DFT results

At the r2SCAN+SOC level, Na_Ge (site 1 of 2) in Pt2Ge (space group P31m) (1 of 9 replaced) shows a density of states within about 0.4 eV of the Fermi level of 0.392 states/eV per atom.
At the PBEsol level, Sn_In in In4La3Ge (space group I4/mcm) (1 of 16 replaced) shows a substitution energy of -0.6 eV.
At the PBEsol level, S_B (site 3 of 3) in ω-tungsten diboride (1 of 32 replaced) shows a density of states within about 0.4 eV of the Fermi level of 0.269 states/eV per atom.
According to r2SCAN+SOC, Ta substituting for Pt (site 1 of 2) in Pt3Al (space group I4/mcm) (1 in 24) has a density of states within about 0.4 eV of the Fermi level of 0.432 states/eV per atom.
According to PBEsol, the (11-20) surface plane of SnBa2Te3 (space group P-3m1) (t_film = 9.5 Å) has an ionization energy of 4.0 eV.
At the OFR2 level, Nb4Zr8Hf4CN15 (space group Cm) shows a density of states within about 0.4 eV of the Fermi level of 0.368 states/eV per atom.
At the PET-MAD-S 1.6 (machine-learned potential) level, Ta2MoN3 (space group Pmc21) shows a bulk modulus of 277 GPa.
According to r2SCAN+D3(BJ), an atomically thin sheet of SnTeS4 (space group Pmn2_1) (3 layers thick) has a hole mass (harmonic mean over directions) of 0.554 m_e.
According to BEEF-vdW, the (100) surface plane of Ga2AsSb (space group P2_1) (t_film = 11.4 Å) has a density of states within about 0.2 eV of the Fermi level of 0.229 states/eV per atom.
According to PBEsol, Au_Nb in monoclinic aluminum niobate (space group C2/m) (1 of 6 replaced) (remark: doubtful) has a theoretical widest gap near the Fermi level of 1.427 eV.
At the r2SCAN+SOC level, Cu8Au2Ge (space group C2/m) shows an energy of formation of 0.0 eV/atom.
According to LDA, Se_O (site 2 of 4) in Ga2GeO5 (space group Pnnm) (1 of 20 replaced) has a theoretical widest gap near the Fermi level of 1.621 eV and a theoretical gap between filled and empty levels of 1.621 eV.
At the LC-ωPBE level, GeSiCSn (space group I212121) shows a theoretical widest gap near the Fermi level of 5.362 eV and a theoretical gap between filled and empty levels of 5.362 eV.
At the HISS level, Al2ZnPdAg8 (space group I4mm) (distant pair) shows a density of states within about 0.4 eV of the Fermi level of 0.243 states/eV per atom.
According to SevenNet-0 (machine-learned potential), LaBa2O3 (space group Immm) (remark: without LO-TO splitting) has a top optical phonon of 297 cm-1.
At the LDA level, the (010) surface plane of Bi3AsS3 (space group P2_1/m) (t_film = 4.1 Å) (remark: doubtful: it includes the strain energy of another functional's geometry) shows a surface energy of 0.5 J/m2.
At the r2SCAN level, Sr_K in K2B2S7 (space group P-1) (1 of 8 replaced) shows a substitution energy of -0.6 eV.
According to HSE06, Au4Pt4Ti (space group Cm) has an energy of formation of -0.3 eV/atom.
According to r2SCAN, vanadium replacing Ta in AlNb2TaB8 (space group P6/mmm) (1 of 4 replaced) has a substitution energy of -0.2 eV.
At the r2SCAN+SOC level, the (110) surface plane of CdMgSSe (space group P4/mmm) (t_film = 16.3 Å) shows an ionization energy of 5.1 eV.
According to HSE06, neutral V_H in LiH2AsOF6 (space group Imma) (calculated in a cell of 44 atoms) (remark: doubtful: differences from other cells or methods may come from unequal k-meshes, smearings or other settings) has a largest spin moment on one atom of 0.416 μB.
According to r2SCAN, CuRb5Sb2 (space group R-3m) has a hole mass (harmonic mean over directions) of 1.286 m_e, a shear modulus (Hill average) of 5.08 GPa, a Young's modulus (Hill average) of 13.75 GPa, an elastic constant C11 of 28.95 GPa, an elastic constant C12 of 12.25 GPa and an elastic constant C13 of 4.16 GPa.
According to rev-vdW-DF2, As_S (next to 1 Ti and 2 Zr) in a sheet of TiZr3S8 (1 of 24 replaced) has a work function of 6.4 eV.
At the r2SCAN+rVV10 level, the (110) surface plane of NiIr2Ge4 (space group C2/m) (t_film = 10.1 Å) shows a density of states within about 0.2 eV of the Fermi level of 0.438 states/eV per atom.
At the HSE06 level, Sc3Te4 (space group C2/m) (remark: doubtful: it includes the strain energy of another functional's geometry) shows an energy of formation of -1.5 eV/atom.
According to HISS, In_Se in Gd5Se2O10Br3 (space group C2/m) (1 of 4 replaced) (remark: doubtful) has a theoretical widest gap near the Fermi level of 2.882 eV.
According to optPBE-vdW, Co_Ni in ZnNiRhSc (space group F-43m) (1 of 8 replaced) has a substitution energy of 0.3 eV.
At the r2SCAN level, neutral N_P in In5NP4 (space group I-4) (calculated in a cell of 30 atoms) shows a mean outward shift of the defect site's first shell of neighbours of -0.293 Å and a largest shift of a host atom of 0.314 Å.
According to MACE-MPA-0+D3(BJ) (machine-learned potential), Au_Bi in bismuth orthosilicate (Bi4Si3O12) (space group I-43d) (1 of 8 replaced) has a substitution energy of 5.6 eV.
According to SevenNet-l3i5+D3(BJ) (machine-learned potential), the (010) surface of NaPSe3 (space group C2/m) (7.7 Å film) has a surface energy of 0.3 J/m2.
According to r2SCAN, Ti_Ta in Ga3IrTa2 (space group P6_3/mmc) (1 of 12 replaced) has a lattice constant a of 5.102 Å, a lattice constant c of 8.070 Å, a mean distance from the doped site to its 16 nearest neighbours of 2.990 Å and a change in volume per atom of -0.049 %.
According to PET-OMat-S (machine-learned potential), YLa7Ge3Se5 (space group R3m) has a transverse speed of sound in a polycrystal of 2.370 km/s and an elastic Debye temperature of 255.4 K.